Simulation summary

Calculations on CaCu5Al2 (Immm) with r²SCAN yield a L* of 92, a CIELAB red-green coordinate a* of -1, a CIELAB b* (+ yellow, − blue) of 16 and a metric chroma C*_ab of 16.

Calculations on La5Y3As8 (R-3m) with r2SCAN+rVV10 yield a L* of 64, a CIELAB red-green coordinate a* of 3, a CIELAB b* (+ yellow, − blue) of -1 and a metric chroma C*_ab of 3.

With r²SCAN, we obtain for ScIrGa2 (Cmcm) a L* of 77, a CIELAB red-green coordinate a* of 6, a CIELAB b* (+ yellow, − blue) of 5 and a metric chroma C*_ab of 8.

Calculations on SrCu5Si2 (Immm) with r²SCAN yield a L* of 79, a CIELAB red-green coordinate a* of 6, a CIELAB b* (+ yellow, − blue) of 18 and a metric chroma C*_ab of 19.

With r²SCAN, we obtain for Sc2CoCu (Fm-3m) a L* of 78, a CIELAB red-green coordinate a* of -4, a CIELAB b* (+ yellow, − blue) of 12 and a metric chroma C*_ab of 12.

With r²SCAN, we obtain for FePd6In (P4/mmm) a L* of 85, a CIELAB red-green coordinate a* of -1, a CIELAB b* (+ yellow, − blue) of 1 and a metric chroma C*_ab of 1.

Calculations on BaMgSnSb2 (Cmc21) with r2SCAN+rVV10 yield a L* of 74, a CIELAB red-green coordinate a* of 3, a CIELAB b* (+ yellow, − blue) of -2 and a metric chroma C*_ab of 4.

With r²SCAN, we obtain for YZrB4 (Immm) a L* of 71, a CIELAB red-green coordinate a* of -3, a CIELAB b* (+ yellow, − blue) of -1 and a metric chroma C*_ab of 4.

With r²SCAN, we obtain for SrPdGeN (P4/nmm) a L* of 63, a CIELAB red-green coordinate a* of 2, a CIELAB b* (+ yellow, − blue) of 0.00 and a metric chroma C*_ab of 2.

With r²SCAN, we obtain for LaAg3Ga2 (C2/m) a L* of 81, a CIELAB red-green coordinate a* of -3, a CIELAB b* (+ yellow, − blue) of 9 and a metric chroma C*_ab of 10.

Calculations on AgAu5 (Cmmm) with r²SCAN yield a L* of 86, a CIELAB red-green coordinate a* of 15, a CIELAB b* (+ yellow, − blue) of 27 and a metric chroma C*_ab of 31.

With r²SCAN, we obtain for Nb5Pt (Cmmm) a L* of 85, a CIELAB red-green coordinate a* of -1, a CIELAB b* (+ yellow, − blue) of 5 and a metric chroma C*_ab of 5.

With r²SCAN, we obtain for ZnIn3Ga3Ge2 (P-62m) a L* of 93, a CIELAB red-green coordinate a* of -1, a CIELAB b* (+ yellow, − blue) of 0.00 and a metric chroma C*_ab of 1.

Calculations on Ca2MgRh4Ga3 (P-4m2) with r²SCAN yield a L* of 81, a CIELAB red-green coordinate a* of 1, a CIELAB b* (+ yellow, − blue) of 4 and a metric chroma C*_ab of 4.

Calculations on La2CuAu3Zn4 (P-4m2) with r²SCAN yield a L* of 81, a CIELAB red-green coordinate a* of 4, a CIELAB b* (+ yellow, − blue) of 1 and a metric chroma C*_ab of 4.

Calculations on Ta2Ru5Si (Pbam) with r²SCAN yield a L* of 77, a CIELAB red-green coordinate a* of 0.00, a CIELAB b* (+ yellow, − blue) of -5 and a metric chroma C*_ab of 5.